compound & symmetry & method & magnetic anisotropy energy density [MJ/m³] & magnetocrystalline anisotropy (MCA) [meV per magnetic atom] \\
\hline
magnesium manganese aluminum sulfide Mg$_2$MnAl$_3$S$_8$ & R-3m & r2SCAN + spin-orbit coupling & -0.010 & -0.017 \\
Y-Mn-Ru compound Y$_2$MnRu$_3$ & R-3m & r2SCAN + spin-orbit coupling & -2.75 & -1.8 \\
Mn-Rh-Al compound MnRh$_5$Al$_4$ & P4/mmm & r2SCAN + spin-orbit coupling & -0.12 & -0.10 \\
EuZr(BO$_3$)$_2$ & R-3 & r2SCAN + spin-orbit coupling & -0.60 & -0.46 \\
La-Mn-Al compound LaMn$_4$Al$_8$ & I4/mmm & r2SCAN + spin-orbit coupling & -0.29 & -0.094 \\
Sc6FeGa2 & P-62m & r2SCAN + spin-orbit coupling & -0.071 & -0.082 \\
vanadium manganese cobalt silicide VMn$_4$Co$_{10}$Si$_5$ & R-3m & r2SCAN + spin-orbit coupling & -0.065 & -0.0064 \\
Zr-Fe-Pt compound Zr$_2$FePt$_9$ & P4/mmm & r2SCAN + spin-orbit coupling & 0.22 & 0.26 \\
YFe$_2$SiP & I4mm & r2SCAN + spin-orbit coupling & 0.37 & 0.085 \\
LaScMn$_2$Si$_2$C & Cm & r2SCAN + spin-orbit coupling & 0.0015 & 0.0006 \\
V-Ga-Sn compound V$_6$GaSn & Amm2 & r2SCAN + spin-orbit coupling & 0.019 & 0.0035 \\
titanium telluride Ti$_5$Te & Cmmm & r2SCAN + spin-orbit coupling & 0.013 & 0.0090 \\